First-principles data

At the DFT (r2SCAN) level, Cu on Ga's site in zinc-blende GaP in F-43m (in its lowest form at each charge) (remark: not checked against measurements) shows a relaxation volume (charge 0) of -5.5 Å³, a slope of the formation energy with tensile biaxial strain in the (001) plane (charge 0, minimum over orientations) of 4 meV/%, a slope of the formation energy with tensile biaxial strain in the (001) plane (charge 0, maximum over orientations) of 50 meV/%, a slope of the formation energy with tensile strain under uniaxial stress along [110] (charge 0, minimum over orientations) of -32 meV/% and a slope of the formation energy with tensile strain under uniaxial stress along [110] (charge 0, maximum over orientations) of 36 meV/%.